We ran r2SCAN meta-GGA on Cr2FeNi [No. 35] and found that its states at the Fermi level is 0.77 per eV per atom.
When holes in Sn4SeS3 [Pm] is calculated with HSE06 with spin–orbit coupling, the highest power factor over relaxation time (with a coefficient of at least 100 microvolt per K, 900 K) is 27 ×10¹⁰ W/(m K² s).
We ran r2SCAN+rVV10 with HSE06 band edges on Pm-3m HoTl(100) on I4mm Pb2ZrTiO6(110) [perovskite (100)] (remark: this method failed a lab check: a barrier's change between two metals on one substrate; 4f levels left out) and found that its electron barrier is 0.09 eV.
When BiCaF6 [No. 12] is calculated with HSE06 hybrid DFT, the sizes of the largest moments within atomic spheres (Bi) is 0.15 μB and the sizes of the largest moments within atomic spheres (F) is 0.12 μB.
We ran r2SCAN meta-GGA on Ge2IrLa [No. 63] and found that its field gradient Vzz (Ir) is -4.03 ×10²¹ V/m² and its field gradient's asymmetry (Ir) is 0.71.
We ran r2SCAN meta-GGA on Ni(i) in amorphous Ta2O5 (mean over sites, Fermi level at the valence band's top, against fcc Ni) (remark: the same calculation in HSE06 failed its lab check; a learned potential made the glass) and found that its formation energy (charge +4) is -4.55 eV.
When strontium hypophosphite [No. 15] (at 300 K) is calculated with r2SCAN+rVV10, the lattice thermal conductivity (a) is 0.98 W/(m K) and the lattice thermal conductivity (b) is 4.3 W/(m K).
When NNiSr [No. 131] is calculated with HSE06 hybrid DFT, the computed band gap is 0.19 eV.
When ScInS3 [Cmc21] is calculated with r2SCAN with spin–orbit coupling, the undoped Seebeck coefficient with scattering by density of states (900 K) is 951 μV/K.
When Li3NaS6U2 [No. 12] is calculated with r2SCAN meta-GGA, the field gradient Vzz (Na) is -0.21 ×10²¹ V/m², the field gradient's asymmetry (Na) is 0.97, the quadrupole coupling size (Na) is 0.517 MHz and the highest NQR line (Na) is 0.297 MHz.
When Ag2F8HgIr [No. 10] is calculated with r2SCAN meta-GGA, the field gradient Vzz (Ag) is 3.47 ×10²¹ V/m², the field gradient's asymmetry (Ag) is 0.05, the field gradient Vzz (Hg) is -39.4 ×10²¹ V/m², the field gradient's asymmetry (Hg) is 0.75, the quadrupole coupling size (Hg) is 369 MHz and the highest NQR line (Hg) is 201 MHz.
We ran r2SCAN meta-GGA on the 197Au Mössbauer spectrum of Mg8NiAu2 [C2/m] and found that its quadrupole splitting (Au) is 1.03 mm/s, its field gradient Vzz (Au) is 8.42 ×10²¹ V/m² and its field gradient's asymmetry (Au) is 0.99.
We ran r2SCAN with spin–orbit coupling on electrons in BaSrSn [Pnma] (remark: The undoped crystal's own electrons and holes change the coefficient by 10 μV/K or more up to 10¹⁹ per cm³ at 600 K and up to 10²⁰ at 900 K, and the second set's often at heavier doping and lower temperature too. Those values hang on the gap, and on giving electrons and holes the same relaxation time. r2SCAN usually makes a gap too narrow. HSE06 gives these bands a gap of 0.33 eV) and found that its highest power factor over relaxation time (with a coefficient of at least 100 microvolt per K, 300 K) is 6.6 ×10¹⁰ W/(m K² s).
When Au2K2S4Sn [No. 2] is calculated with r2SCAN with spin–orbit coupling, the undoped Seebeck coefficient with scattering by density of states (900 K) is -1016 μV/K.
When N4Na2PuTh [No. 10] is calculated with r2SCAN shifted to the HSE06 gap, the refractive index at 589 nm is 2.37.
When AuFe2La5 [No. 140] is calculated with r2SCAN with spin–orbit coupling, the magnetic anisotropy constant is 1.75 MJ/m³ and the magnetic anisotropy energy is 1.2 meV per magnetic atom.
We ran r2SCAN meta-GGA on IrMn4Ti5 [No. 123] and found that its field gradient Vzz (Ir) is -10.6 ×10²¹ V/m², its field gradient's asymmetry (Ir) is 0.00, its quadrupole coupling size (Ir) is 209 MHz and its highest NQR line (Ir) is 105 MHz.
When B2Mn2Si [No. 65] is calculated with r2SCAN meta-GGA, the least unscreened plasma energy over polarisations is 2.60 eV, the lowest plasmon is 23.68 eV and the width of hyperbolic range is 0.00 eV.
When Fe(Zr) in PZO [No. 55] (in the growth that favours it most) is calculated with r2SCAN with HSE06 band edges (remark: further charges may be stable), the formation energy with Fermi level in mid gap is 0.02 eV.
When Cr3Rh4Si [No. 139] is calculated with r2SCAN with spin–orbit coupling, the magnetic anisotropy constant is -2.73 MJ/m³ and the magnetic anisotropy energy is -0.61 meV per magnetic atom.
When Ga2LaPdPt2 [No. 65] is calculated with r2SCAN meta-GGA, the field gradient's asymmetry (La) is 0.59.
We ran r2SCAN meta-GGA on yttrium gallium garnet (Y3Ga5O12) (at 600 K) and found that its lattice thermal conductivity is 4.5 W/(m K), its isotopically pure lattice thermal conductivity is 4.5 W/(m K), its lattice thermal conductivity in 100 nm grains is 3.1 W/(m K), its lattice thermal diffusivity is 1.4 mm²/s, its isochoric heat capacity is 3.31 MJ/(m³ K) and its heat capacity weighted anharmonic linewidth percent of frequency is 4.0.
When spinel titanium disulfide is calculated with HSE06 with spin–orbit coupling, the undoped carriers of each sign (300 K) is 1.4e+17 per cm³.
We ran r2SCAN meta-GGA on CuFePt2 [No. 47] and found that its field gradient's asymmetry (Fe) is 0.10, its field gradient Vzz (Pt) is 12.6 ×10²¹ V/m² and its field gradient's asymmetry (Pt) is 0.12.
When NiO6PbSe2 [No. 36] is calculated with r2SCAN+U, the rms displacement along one axis at 0 K (Pb) is 0.038 Å, the rms displacement along one axis at 0 K (Ni) is 0.042 Å, the rms displacement along one axis at 0 K (Se) is 0.039 Å and the rms displacement along one axis at 0 K (O) is 0.063 Å.
When I-42d ZnSnAs2(101) on I-42d AgGaSe2(101) is calculated with HSE06 hybrid DFT (remark: this method missed its lab check), the valence offset (film less substrate) is 0.54 eV and the conduction offset (film less substrate) is -0.20 eV.
When La6Al2C [Fm-3m] is calculated with r2SCAN meta-GGA, the plasma frequency is 2.54 eV, the rms Fermi velocity is 3.78 ×10⁵ m/s and the resistivity times mean free path is 31.0 ×10⁻¹⁶ Ω m².
When H2LaPtSn [No. 194] is calculated with r2SCAN meta-GGA, the field gradient Vzz (Pt) is -11.9 ×10²¹ V/m² and the field gradient's asymmetry (Pt) is 0.00.
We ran r2SCAN meta-GGA on TiCuAu2 [Pmmm] and found that its sizes of spin moments (with spin-orbit coupling, Ti) is 0.73 μB.
We ran r2SCAN with spin–orbit coupling on Fe2Hf2In [No. 65] and found that its magnetic anisotropy constant is 2.21 MJ/m³, its magnetic anisotropy energy is 0.61 meV per magnetic atom, its magnetic anisotropy field is 13 T, its magnetic hardness parameter is 3.84 and its bound on the energy product is 37 kJ/m³.
We ran r2SCAN+rVV10 on Br6HgZn2 [No. 15] and found that its field gradient Vzz (Hg) is 17.5 ×10²¹ V/m², its field gradient's asymmetry (Hg) is 0.92, its quadrupole coupling size (Hg) is 163 MHz and its highest NQR line (Hg) is 92.4 MHz.
When Sb(Sn) in Se6Sn2Te [No. 12] is calculated with HSE06 hybrid DFT, the transition level above valence band (+1/0) is 0.25 eV, the transition level below conduction band (+1/0) is 0.34 eV, the transition level above valence band (0/-1) is 0.40 eV and the transition level below conduction band (0/-1) is 0.20 eV.